Simulation summary

| Compound | Space group | System | Method | Remark | Result |
|---|---|---|---|---|---|
| Ta$_{5}$N$_{6}$ | No. 193 | Ga at the N position (Ga$_\text{N}$) | RPBE on r2SCAN geometries | not checked against measurements | E$_{sol}$(Ga) vs. bulk Ga and N$_{2}$ 4.10 eV |
| one extra Ir atom in carbon-doped silicon oxide (SiCOH) with a 1:3 methyl-to-Si ratio | - | q = 0, ensemble mean over amorphous models, lowest-energy site in each | r2SCAN meta-GGA | not checked against measurements; the glass is a bond-switching model | formation energy in the Ir-rich limit (bulk Ir reference) 3.90 eV; solution energy relative to a free iridium atom -3.21 eV |
| an extra Ni atom in amorphous Y2Si2O7 | - | charge +2, Fermi level at mid-gap, mean over cells' lowest sites | r2SCAN meta-GGA | not checked against measurements; a learned potential made the glass | formation energy in the Ni-rich limit (bulk Ni reference) 1.51 eV; solution energy relative to a free nickel atom -3.08 eV |
| NbN | P-6m2 | Ir on Nb's site, rich limits set by the pure elements or spontaneous vacancies, ignoring other compounds | optB86b-vdW on r2SCAN geometries | not checked against measurements | Ir impurity formation energy in the Nb-rich limit, referenced to bulk Ir 4.59 eV; Ir impurity formation energy in the N-rich limit, referenced to bulk Ir 1.92 eV |
| interstitial Sc atom in amorphous hydrogenated silicon nitride, a-SiN:H, containing 20 at.% H | - | q = 0, ensemble mean over amorphous models, lowest-energy site in each | DD-PBE0 on r2SCAN geometries | not checked against measurements; the glass is a bond-switching model; the guest binds to a flaw of the glass in some cells | solution energy relative to a free scandium atom -4.35 eV |
| Sn atom dissolved interstitially in amorphous Ta$_{3}$N$_{5}$ | - | net charge +3, Fermi energy at midgap, cell average over ground-state sites | r2SCAN meta-GGA | not checked against measurements; a learned potential made the glass; charge or spin leaves the guest in some cells | formation energy in the Sn-rich limit (bulk Sn reference) -0.78 eV; solution energy relative to a free tin atom -3.91 eV |
| extra Mo atom in amorphous SiOₓ with x = 1.75 | - | net charge +1, Fermi energy at midgap, cell average over ground-state sites | PBEsol on r2SCAN geometries | not checked against measurements; the glass is a bond-switching model | formation energy in the Mo-rich limit (bulk Mo reference) 5.89 eV; solution energy relative to a free molybdenum atom -1.22 eV |
| excess Be atom dissolved in fluorosilicate glass (SiOF) at 7% F | - | net charge +2, Fermi energy at midgap, cell average over ground-state sites | DD-PBE0 on r2SCAN geometries | not checked against measurements; the glass is a bond-switching model | solution energy relative to a free beryllium atom -3.55 eV |